Calculated properties

1. m-ZrO2 (001) slab in vacuum (P21/c, 6 cation layers), unterminated 2×1 slab cell, 54 Å², 1 Hf replacing Zr, dopants in the middle of the slab: PBEsol on r²SCAN+rVV10 geometries (remark: not checked against measurements) solution energy (taking up monoclinic HfO2 and giving off monoclinic ZrO2) 0.020 eV per Hf, doping-induced change in vacuum-level offset (absolute value) 0.01 eV